Computed values

When bis(cyclopentadienyl)ruthenium adsorbed on a full inhibitor layer of (dimethylamino)trimethylsilane (bound by SiMe3(NMe2) + H* → SiC3H9* + C2H7N; 2.8 per nm²), less one molecule per cell, on OH-terminated amorphous SiO$_2$ (4.1 OH nm⁻²) (1.45 nm² of surface per supercell) is calculated with transition-state theory on HSE06-D3(BJ)//r²SCAN+rVV10 (remark: not checked against measurements; one patch of a glass that a learned potential made; the slab has a lower form; with estimated vibrations), the activation energy of non-dissociative desorption at 250 °C (Arrhenius) is 0.67 eV, the common logarithm of k$_{des}$ in s⁻¹ for the molecularly adsorbed species leaving intact at 150 °C is 8.3, the common logarithm of k$_{des}$ in s⁻¹ for the molecularly adsorbed species leaving intact at 250 °C is 9.9 and the common logarithm of k$_{des}$ in s⁻¹ for the molecularly adsorbed species leaving intact at 350 °C is 10.9.
When MoCl5 adsorbed on a full inhibitor layer of 1-hexene (bound by BuCHCH2 → C6H11* + ½ H2; 3.4 per nm²) on clean W(110) (1.48 nm² of surface per supercell) is calculated with transition-state theory on r²SCAN+rVV10 (remark: not checked against measurements; it binds more strongly between the inhibitors; the adsorbed precursor is ionized, so this holds only at about one per cell; with estimated vibrations), the activation energy of non-dissociative desorption at 400 °C (Arrhenius) is 2.16 eV, the log10(A$_{des}$ / s⁻¹) for molecular desorption at 400 °C is 16.8, the common logarithm of k$_{des}$ in s⁻¹ for the molecularly adsorbed species leaving intact at 250 °C is -4.0, the common logarithm of k$_{des}$ in s⁻¹ for the molecularly adsorbed species leaving intact at 400 °C is 0.7 and the common logarithm of k$_{des}$ in s⁻¹ for the molecularly adsorbed species leaving intact at 550 °C is 3.6.
When (cyclopentadienyl)tris(dimethylamido)hafnium adsorbed on a full inhibitor layer of butylamine (bound by BuNH2 + OH* → C4H10N* + H2O; 4.2 per nm²) on OH-terminated amorphous HfO$_2$ (6.7 OH nm⁻²) (1.19 nm² of surface per supercell) is calculated with transition-state theory on rev-vdW-DF2//r²SCAN+rVV10 (remark: not checked against measurements; one patch of a glass that a learned potential made; with estimated vibrations), the activation energy of non-dissociative desorption at 250 °C (Arrhenius) is 0.64 eV, the common logarithm of k$_{des}$ in s⁻¹ for the molecularly adsorbed species leaving intact at 150 °C is 11.5 and the common logarithm of k$_{des}$ in s⁻¹ for the molecularly adsorbed species leaving intact at 250 °C is 12.9.
We ran transition-state theory on optB88-vdW//r²SCAN+rVV10 on H2O adsorbed on a full inhibitor layer of HCOOH (bound by HCOOH → CHO2* + ½ H2; 7.6 per nm²) on clean Ru(0001) (1.57 nm² of surface per supercell) (remark: r2SCAN+rVV10 missed its lab check on layers' densities and losses) and found that its activation energy of non-dissociative desorption at 250 °C (Arrhenius) is 0.73 eV, its common logarithm of k$_{des}$ in s⁻¹ for the molecularly adsorbed species leaving intact at 150 °C is 8.6, its common logarithm of k$_{des}$ in s⁻¹ for the molecularly adsorbed species leaving intact at 250 °C is 10.3, its common logarithm of k$_{des}$ in s⁻¹ for the molecularly adsorbed species leaving intact at 350 °C is 11.4 and its common logarithm of k$_{des}$ in s⁻¹ for the molecularly adsorbed species leaving intact at 450 °C is 12.2.
When tetrakis(ethylmethylamido)hafnium adsorbed on a full inhibitor layer of acetylacetone (enol) (bound by Hacac + NH2* → C5H7O2* + NH3; 3.4 per nm²), less one molecule per cell, on amorphous Si$_3$N$_4$ with surface densities of 4.3 NH$_2$ and 4.3 NH per nm² (1.16 nm² of surface per supercell) is calculated with transition-state theory on ωB97M-V//r²SCAN+rVV10 (remark: not checked against measurements; crowded by its periodic images; one patch of a glass that a learned potential made; the slab has a lower form; with estimated vibrations), the activation energy of non-dissociative desorption at 250 °C (Arrhenius) is 1.18 eV, the common logarithm of k$_{des}$ in s⁻¹ for the molecularly adsorbed species leaving intact at 150 °C is 7.8, the common logarithm of k$_{des}$ in s⁻¹ for the molecularly adsorbed species leaving intact at 250 °C is 10.5 and the common logarithm of k$_{des}$ in s⁻¹ for the molecularly adsorbed species leaving intact at 350 °C is 12.4.